When interstitial O atom in the vicinity of the a-La2O3/a-SiO2 interface (1.8 Å inside a-La2O3 from interface 1, La coordination number 4 (q = +2) and 4 (q = -2)) is calculated with r²SCAN (remark: one site in one model; includes a wider rearrangement of the stack; the defect moves or rebonds away from this site; not converged with the cell's size; the same calculation in HSE06 missed its lab check), the transition level above valence band of amorphous La2O3 (0/-2) is 0.97 eV.
When near-interfacial V_O defect containing 2 added H atoms, a-La2O3 on a-HfO2 (distance from interface 1 into the amorphous HfO2: 0.5 Å) is calculated with HSE06 (remark: one site in one model; a metastable level; the passivant doesn't stay bonded at the defect; includes a wider rearrangement of the stack; its depth differs with its charge; this method missed its lab check), the transition level above valence band of amorphous La2O3 (+4/+3) is 3.48 eV and the transition level above valence band of amorphous La2O3 (+3/+2) is 1.15 eV.